LiBe5H11 in C2221 (compare: mixture) was studied in BEEF-vdW, where its BEEF-vdW formation energy equals -0.090 eV per atom, its BEEF-vdW ensemble standard deviation of the formation energy equals 0.167 eV per atom, its ensemble error estimate for the energy with respect to the mixture of competing phases equals 3 meV per atom and its share of ensemble functionals that energetically favor it over the mixture of competing phases equals 0.0 %.
orthorhombic boric oxide in Fmm2, #42 was studied in hybrid DFT (HSE06), where its calculated E<sub>g</sub> (direct) equals 7.64 eV and its density equals 1.91 g/cc. Experiment gives B2O3 (amorphous) a density of 1.81 g/cm³ (quenched glass).
Within DFT (r2SCAN), tetragonal SmSbTe in I4/mmm, #139 (remark: 4f moments left out) is found to have a total magnetic moment per atom of 0.00 μ_B/atom.
hexagonal LiF·3H<sub>2</sub>O in P6<sub>3</sub>22, #182 was studied in evGW0 from r²SCAN, where its minimum vertical QP gap in eigenvalue-only self-consistent GW with fixed W (evGW0) equals 10.26 eV.
rhombohedral CaZrN<sub>2</sub> in R-3m, #166 was studied in AFQMC on the volume (against r²SCAN), where its AFQMC volume correction equals -0.2 %.
Yb2(BO3)F in Amm2 was studied in DFT (r2SCAN), where its total magnetic moment per atom equals 0.01 μ_B/atom.
Within DFT (r2SCAN), tetragonal Cs<sub>3</sub>Fe<sub>8</sub>As<sub>8</sub> in P4/mmm, #123 is found to have a calculated band gap E<sub>g</sub> of 0.00 eV.
Within DFT-PBE, orthorhombic dicesium trisulfide in Cmc2<sub>1</sub>, #36 is found to have a calculated E<sub>g</sub> (direct) of 1.41 eV.
Within DFT (r2SCAN), tetragonal LaMnSi<sub>3</sub> in I4mm, #107 is found to have a V/N of 18.0 Å³/atom.
orthorhombic MnAlF<sub>5</sub> in Cmcm, #63 was studied in r²SCAN+U+rVV10, where its E<sub>f</sub> equals -3.47 eV per atom.
monoclinic Li<sub>2</sub>RuTaO<sub>6</sub> in Pc, #7 was studied in PBE, unrelaxed, where its PBE average altermagnetic splitting equals 0.025 eV, its maximal altermagnetic spin-splitting energy at the GGA-PBE level equals 0.13 eV and its largest PBE site magnetic moment equals 1.07 μB.
MgSbAsO6 in P312 was studied in DFT (r2SCAN), where its V/N equals 10.8 Å³/atom.
Within rev-vdW-DF2, InSI in P3m1 is found to have a V/N of 32.2 Å³/atom.
monoclinic Li<sub>2</sub>NiO<sub>3</sub> in C2/m, #12 was studied in hybrid DFT (HSE06), where its calculated band gap E<sub>g</sub> equals 2.89 eV.
CoWCl5 in Cmme was studied in r²SCAN+U+rVV10, where its total magnetic moment per atom equals 0.00 μ_B/atom.
monoclinic RuS<sub>2</sub>Br<sub>6</sub> in C2/c, #15 was studied in r²SCAN+rVV10, where its calculated E<sub>g</sub> (direct) equals 1.58 eV.
Within r²SCAN+U, NiVCl6 in R3 (remark: the magnetic order is undecided) is found to have a largest local moment of 1.66 μB, a saturation magnetic polarisation J<sub>s</sub> of 0.06 T and a min(E<sub>non</sub>-FM) − E<sub>FM</sub> of -8 meV per magnetic atom.
tetragonal MgNi<sub>2</sub>ZnSb<sub>2</sub> in I-42d, #122 was studied in DFT (r2SCAN), where its V/N equals 17.6 Å³/atom.
trigonal InTaS<sub>2</sub> in P-3m1, #164 was studied in r²SCAN+rVV10, where its E<sub>f</sub> equals -0.97 eV per atom.
Within DFT-PBE, hexagonal KZnSb in P6<sub>3</sub>/mmc, #194 is found to have a density of 3.87 g/cc, an energy relative to competing phases of -93 meV per atom and a cohesive energy of 1.97 eV per atom.
Within DFT (r2SCAN), Pt2ZrSi in Cmcm is found to have a total magnetic moment per atom of 0.00 μ_B/atom.
Within DFT-PBE, hexagonal LiB<sub>9</sub> in P6<sub>3</sub>/mmc, #194 is found to have a bulk modulus B of 167 GPa.
Within DFT (r2SCAN), orthorhombic ThFe<sub>2</sub>SiC in Cmcm, #63 is found to have a largest local moment of 2.09 μB, a saturation magnetic polarisation J<sub>s</sub> of 0.00 T, a magnitude of the spin polarisation P at the Fermi energy of 0.0 % and a min(E<sub>non</sub>-FM) − E<sub>FM</sub> of -104 meV per magnetic atom.
Within r²SCAN+U, tetragonal Ba<sub>4</sub>Mn<sub>2</sub>Nb<sub>2</sub>O<sub>11</sub> in I4/mmm, #139 is found to have a density of 6.08 g/cc and an energy relative to competing phases of 4 meV per atom.
Sr2Zn9Ga8 in R-3m was studied in DFT (r2SCAN), where its total magnetic moment per atom equals 0.00 μ_B/atom.
tetragonal VHO in P4/mmm, #123 was studied in DFT (r2SCAN), where its E<sub>f</sub> equals -1.15 eV per atom.
Within DFT (r2SCAN), Li4Mn2P3 in C2 is found to have a total magnetic moment per atom of 0.44 μ_B/atom.
Within r²SCAN+rVV10, trigonal CuSbCl in P-3m1, #164 is found to have a modulus of rigidity of 16 GPa and an E of 42 GPa.
Within DFT (r2SCAN), trigonal KNi<sub>2</sub>Te<sub>3</sub> in P-3m1, #164 is found to have a total magnetic moment per atom of 0.00 μ_B/atom.
Within r²SCAN+rVV10, trigonal FeZrCl<sub>6</sub> in P-31c, #163 is found to have an E<sub>f</sub> of -1.79 eV per atom.
rhombohedral CrWF<sub>6</sub> in R-3, #148 was studied in r²SCAN+U, where its E<sub>f</sub> equals -2.78 eV per atom.
V2OBr4 in C2/c was studied in r²SCAN+U+rVV10, where its largest local moment equals 1.58 μB, its saturation magnetic polarisation J<sub>s</sub> equals 0.00 T and its min(E<sub>non</sub>-FM) − E<sub>FM</sub> equals -18 meV per magnetic atom.